Computed values

Formula	Symmetry	Functional	Result	experiment
Ge1 Li2 S3	Cc	DD-RSH-CAM with spin-orbit coupling	theoretical band-gap energy 4.60 eV	-
rock-salt NbC	Fm-3m	DFT (r2SCAN)	density 7.74 g/cm3; energy relative to the most stable decomposition products 5 meV/atom; E_coh per atom 7.66 eV per atom; N(EF) 0.35 per eV per atom	density 7.8 g/cm³ (fcc, pyrolytic deposit), cohesive energy 8.17 eV per atom (cubic, atomization energy from thermochemical data at 298 K)